DFT results

With r2SCAN, we obtain for CdS₄Sc₂ [Fd3̄m, No. 227] (at 600 kelvin) a wavenumber below which modes carry 50% of the heat in a polycrystal with 100 nm grains of 55 1/cm and a wavenumber below which modes carry 90% of the heat in a polycrystal with 100 nm grains of 170 1/cm. Calculations on mobile electrons in Sr-hardystonite (strontium zinc silicate) with r2SCAN+SOC yield a peak thermoelectric power factor per relaxation time at 300 K of 2.8 ×10¹⁰ W/(m K² s), a peak thermoelectric power factor per relaxation time at 600 K of 7.7 ×10¹⁰ W/(m K² s) and a peak thermoelectric power factor per relaxation time at 900 K of 14 ×10¹⁰ W/(m K² s). With r2SCAN+rVV10, we obtain for NdRbTe₂ [R3̄m, No. 166] (remark: 4f levels left out) an E_above_hull of 0.0 meV atom⁻¹, a density of 5.18 g/cm^3 and a SOC-corrected formation energy of -1.658 eV atom⁻¹. With HSE06+SOC, we obtain for holes in black P [Cmce] a peak thermoelectric power factor per relaxation time at 300 K of 2.9 ×10¹⁰ W/(m K² s), a peak thermoelectric power factor per relaxation time at 600 K of 7.4 ×10¹⁰ W/(m K² s) and a peak thermoelectric power factor per relaxation time at 900 K of 13 ×10¹⁰ W/(m K² s). With r2SCAN+U+rVV10, we obtain for Cl₂Mn₃O₈Sr₄ [I4/mmm, No. 139] (at 600 kelvin) a cubic anharmonic force as a percentage of the harmonic force at classical thermal displacements of 22, a Γ_4ph as a percentage of Γ_total for heat-carrying phonons of 15 and a coherence contribution to lattice thermal conductivity in percent of 23. Calculations on electrons in LiSrAs [Pnma] with HSE06+SOC yield a peak τ-scaled power factor σS²/τ at 300 K under the constraint abs(S) ≥ 100 μV K⁻¹ of 8.9 ×10¹⁰ W/(m K² s). With HSE06+SOC, we obtain for mobile electrons in As₄HgMgSi₂ [I4̄, No. 82] a peak τ-scaled power factor σS²/τ at 300 K under the constraint abs(S) ≥ 100 μV K⁻¹ of 2.1 ×10¹⁰ W/(m K² s), a peak τ-scaled power factor σS²/τ at 600 K under the constraint abs(S) ≥ 100 μV K⁻¹ of 15 ×10¹⁰ W/(m K² s) and a peak τ-scaled power factor σS²/τ at 900 K under the constraint abs(S) ≥ 100 μV K⁻¹ of 41 ×10¹⁰ W/(m K² s). With r2SCAN, we obtain for Al₄Ge₂PdY [R3̄m, No. 166] a highest phonon energy ħω_max of 45 meV. With r2SCAN+SOC, we obtain for AgZn2InTe4 [I-42m] (remark: The undoped crystal's own electrons and holes change the coefficient by 10 μV/K or more up to 10¹⁸ per cm³ at 900 K, and the second set's often at heavier doping and lower temperature too. Those values hang on the gap, and on giving electrons and holes the same relaxation time. r2SCAN usually makes a gap too narrow. HSE06 gives these bands a gap of 1.28 eV) a σ/τ at zero doping and T = 600 K of 0.00054 ×10¹⁸ per Ω m s and a σ/τ at zero doping and T = 900 K of 0.017 ×10¹⁸ per Ω m s. Calculations on NiSiTe [Pca2₁, No. 29] with r2SCAN yield a phonon contribution to the Helmholtz free energy (T = 50 K) of 38 meV atom⁻¹, a phonon contribution to the Helmholtz free energy (T = 100 K) of 35 meV atom⁻¹, a phonon contribution to the Helmholtz free energy (T = 200 K) of 20 meV atom⁻¹, a phonon contribution to the Helmholtz free energy (T = 298 K) of -5 meV atom⁻¹, a phonon contribution to the Helmholtz free energy (T = 600 K) of -124 meV atom⁻¹ and a phonon contribution to the Helmholtz free energy (T = 1000 K) of -340 meV atom⁻¹. With r2SCAN, we obtain for Na2HPO4 [P21/c] a root-mean-square displacement of Na along one axis at 298 K of 0.131 angstrom, a root-mean-square displacement of H along one axis at 298 K of 0.152 angstrom, a root-mean-square displacement of P along one axis at 298 K of 0.089 angstrom and a root-mean-square displacement of O along one axis at 298 K of 0.119 angstrom. With HSE06+SOC, we obtain for mobile electrons in Ba₂BiO₄ [P1, No. 1] an absolute Seebeck coefficient S(T = 300 K) at doping level N = 1e+18 cm⁻³ of -525 μV K⁻¹, an absolute Seebeck coefficient S(T = 300 K) at doping level N = 1e+19 cm⁻³ of -328 μV K⁻¹, an absolute Seebeck coefficient S(T = 300 K) at doping level N = 1e+20 cm⁻³ of -144 μV K⁻¹ and an absolute Seebeck coefficient S(T = 300 K) at doping level N = 1e+21 cm⁻³ of -25 μV K⁻¹. With r2SCAN, we obtain for Cs2PtF6 [P-3m1] (at 300 K) a median mean free path of heat-carrying phonons of 6.6 nm, a thermal-conductivity-weighted median phonon group velocity of 1.3 km/s and a median phonon lifetime (heat-carrying modes) of 4.5 ps. With r2SCAN+rVV10, we obtain for Ba₂HfMnSe₅ [Cmc2₁, No. 36] a root-mean-square displacement of Ba along one axis at 0 K of 0.041 angstrom, a root-mean-square displacement of Mn along one axis at 0 K of 0.051 angstrom, a root-mean-square displacement of Hf along one axis at 0 K of 0.036 angstrom and a root-mean-square displacement of Se along one axis at 0 K of 0.044 angstrom. Calculations on Al₂Sb₂Sr [R3̄m, No. 166] (at 300 kelvin) with r2SCAN+rVV10 yield an upper cut-off frequency enclosing 50% of the integrated spectral thermal conductivity κ(ω) of 66 1/cm and an upper cut-off frequency enclosing 90% of the integrated spectral thermal conductivity κ(ω) of 104 1/cm. Calculations on double perovskite strontium copper tellurate with r2SCAN yield an rms displacement of O along c at 298 K of 0.111 angstrom and an O RMS displacement ⊥ c at 298 K of 0.089 angstrom. Calculations on CuGaSe₄Si [I4̄, No. 82] with r2SCAN yield a specific isochoric heat capacity c_v at T = 298 K of 0.337 J/(g K). Calculations on monoclinic Nb6C5 [C2/m] with r2SCAN yield a highest phonon energy ħω_max of 86 meV. With r2SCAN+U, we obtain for AsCoO₆Rh [P3̄1c, No. 163] an rms displacement of Co along c at 298 K of 0.072 angstrom, a Co RMS displacement ⊥ c at 298 K of 0.067 angstrom, an rms displacement of Rh along c at 298 K of 0.060 angstrom, a Rh RMS displacement ⊥ c at 298 K of 0.048 angstrom, an rms displacement of As along c at 298 K of 0.064 angstrom and an As RMS displacement ⊥ c at 298 K of 0.053 angstrom. With r2SCAN+rVV10 and r2SCAN, we obtain for Mg₃O₁₂Si₄ [Cc, No. 9] (remark: signs depend on the cell's orientation) an e11 of 0.01 C/m2, an e12 of 0.00 C/m2, an e13 of 0.01 C/m2, an e15 of 0.00 C/m2, an e24 of -0.01 C/m2 and an e26 of -0.01 C/m2. With r2SCAN, we obtain for B₆Ni₁₂Sr [R3̄m, No. 166] a phonon cutoff frequency of 628 1/cm, a mean phonon frequency of 304 1/cm, a Debye temperature from the mean lattice vibrational frequency of 584 K, a largest frequency gap in the phonon band structure of 123 1/cm, a zero-point energy of 56.6 meV atom⁻¹ and a specific isochoric heat capacity c_v at T = 298 K of 0.453 J/(g K). With r2SCAN, we obtain for double perovskite AlCa₂O₆Ta (at 600 kelvin) a wavenumber below which modes carry 50% of the heat in a polycrystal with 100 nm grains of 92 1/cm and a wavenumber below which modes carry 90% of the heat in a polycrystal with 100 nm grains of 412 1/cm. Calculations on CuInSiS4 [I-4] with r2SCAN yield a phonon cutoff frequency of 543 1/cm, a highest longitudinal-optic mode frequency at the Brillouin zone centre of 543 1/cm, a mean phonon frequency of 241 1/cm, a Debye temperature from the mean lattice vibrational frequency of 462 K, a largest frequency gap in the phonon band structure of 76 1/cm and a zero-point energy of 44.7 meV atom⁻¹. Calculations on free holes in luzonite-type In₀.₂₅Ga₀.₇₅As with r2SCAN+SOC (remark: The undoped crystal's own electrons and holes change the coefficient by 10 μV/K or more up to 10¹⁸ per cm³ at 600 K and up to 10¹⁹ at 900 K, and the second set's often at heavier doping and lower temperature too. Those values hang on the gap, and on giving electrons and holes the same relaxation time. r2SCAN usually makes a gap too narrow. HSE06 gives these bands a gap of 0.89 eV) yield a peak τ-scaled power factor σS²/τ at 300 K under the constraint abs(S) ≥ 100 μV K⁻¹ of 6.2 ×10¹⁰ W/(m K² s) and a peak τ-scaled power factor σS²/τ at 600 K under the constraint abs(S) ≥ 100 μV K⁻¹ of 28 ×10¹⁰ W/(m K² s).